| crystal | space group | functional | directionally averaged coefficient of linear thermal expansion αL at room temperature from r2SCAN+U [×10⁻⁶ K⁻¹] | mean linear thermal expansion coefficient from 300 to 1000 K calculated with r2SCAN+U [×10⁻⁶ K⁻¹] | Grüneisen γ (r²SCAN+U, 300 K) | thermal pressure coefficient (∂P/∂T)_V at room temperature (r2SCAN+U) [MPa/K] |
|---|---|---|---|---|---|---|
| Lu2Mo2O7 | I41/a | r2SCAN+U, quasi-harmonic to first order | 12.1 | 13.2 | 2.67 | 7.16 |